First-principles data

derived from perturbation theory for the dielectric response (r2SCAN) gives TlScO₂ (space group R-3m) a largest principal refractive index of 2.99 and a largest principal Born charge of Sc of 4.35 e.

derived from perturbation theory for the dielectric response (r2SCAN) gives MoO₃·H₂O (space group Cmc2₁) a largest principal refractive index of 2.29 and a largest principal Born charge of Mo of 9.98 e.

derived from perturbation theory for the dielectric response (r2SCAN) gives tantalum dioxyfluoride (space group Pmma) a largest principal refractive index of 2.15 and a largest principal Born charge of Ta of 9.08 e.

derived from perturbation theory for the dielectric response (r2SCAN) gives BiScN₂ (space group R-3m) a largest principal refractive index of 3.51 and a largest principal Born charge of Sc of 4.17 e.

derived from perturbation theory for the dielectric response (r2SCAN) predicts that KCuZrSe₃ (space group Cmcm) has a largest principal refractive index of 3.39 and a largest principal Born charge of Zr of 8.39 e.

derived from perturbation theory for the dielectric response (r2SCAN) predicts that ZrSn₂S₆ (space group C2/m) has a largest principal refractive index of 2.93 and a largest principal Born charge of Zr of 7.39 e.

derived from perturbation theory for the dielectric response (r2SCAN) gives hafnium tetrachloride (space group P2/c) a largest principal refractive index of 1.84 and a largest principal Born charge of Hf of 4.80 e.